DFT results

With r²SCAN+rVV10, we obtain for the Wulff shape of rock salt (Fm-3m) MgO (bare, built from the faces (100), (110), (210)) (remark: not checked against measurements) an area share of the (100) faces of 100 %, an area share of the (110) faces of 0.0 % and an area share of the (210) faces of 0.0 %.

With r²SCAN+rVV10, we obtain for the Wulff shape of θ (C2/m) Al2O3 (with water at a chemical potential of -1.0 eV from a free molecule's energy at 0 K, built from the faces (-201), (001), (010), (100)) (remark: not checked against measurements) an area share of the (100) faces of 37 %, an area share of the (001) faces of 47 %, an area share of the (-201) faces of 0.0 % and an area share of the (010) faces of 16 %.